Within DD-PBE0, O-vacancy defect in a-In-Ga-Zn-O of metal composition In:Ga:Zn = 10:1:1 (atomic) (sample #2, 177 atoms) (remark: a learned potential made the glass; not checked against measurements) is found to have an energy separation EC − ET for the +2/0 transition between the lowest-energy sites of the two charge states of -0.38 eV. Within transition-state theory on optB88-vdW//r2SCAN+rVV10, the reaction O-H* + MoO2Cl2 → O-MoO2Cl* + HCl at a full inhibitor layer of HCOOH (bound by HCOOH + OH* → CHO2* + H2O; 4.5 per nm²) on a-Al2O3 with an OH site density of 7.2 sites/nm² (surface cell area 1.11 nm², p = 10 Pa) (remark: not checked against measurements; an unconfirmed saddle; one patch of a glass that a learned potential made; the slab has a lower form; with estimated vibrations) is found to have an Arrhenius activation energy referenced to the adsorbed state at 400 °C of 1.82 eV, a decadic logarithm of the rate coefficient in s⁻¹ for reaction out of the adsorbed state at 400 °C of -0.4, a base-10 logarithm of the reverse rate coefficient in s⁻¹ at 400 °C of 10.9 and a log10 of the probability of reaction per gas-surface collision at 400 °C of -10.5.